| Formula | Space group | Case | Functional | Remark | ²⁷Al isotropic hyperfine coupling constant [MHz] | Axial part b of the aluminum-27 hyperfine interaction (A∥ = A_iso + 2b) [MHz] |
|---|---|---|---|---|---|---|
| α-Al2O3 | - | Nb substitutional on Al, charge -1, spin 3/2, about C3 symmetry, nucleus: Al with 6 O at 1.81 to 1.98 Å, 3.55 Å from the atom with the most spin, mean of 3 alike | DD-PBE0 on HSE06 geometries | the isotropic part lacks core polarization | 6.13 | 0.57 |
| wurtzite AlN | P63mc | Ge on Al's site next to Li on Al's site, charge +1, spin 1, about C1 symmetry, nucleus: Al with 4 N at 1.87 to 1.90 Å, 4.62 Å from the atom with the most spin | hybrid DFT (HSE06) | the ground state is unsure; the isotropic part lacks core polarization | -13.0 | 0.51 |